Calculated properties

1. W solute in Cu: r2SCAN SF energy of the undoped metal 51.1 mJ/m², excess volume per solute atom 5.81 Å^3
2. Ba solute in Cu: r2SCAN SF energy of the undoped metal 51.1 mJ/m², excess volume per solute atom 25.4 Å^3